First-principles data

SevenNet-l3i5 (machine-learned potential) run on triclinic SrBaCdPbTe4 (P-1) (remark: doubtful: the cell and its end members may not have kept one structure) finished: energy of mixing ΔE_mix (reference states: SrBa2PbTe4 and SrCd2PbTe4, both in space group P2/m) = 38.09 meV per atom
OFR2 run on monoclinic Sr2Ba3CdPb2Te8 (C2/m) (remark: doubtful: it includes the strain energy of another functional's geometry) finished: energy of mixing ΔE_mix (reference states: SrBa2PbTe4 and SrCd2PbTe4, both in space group P2/m) = 38.42 meV per atom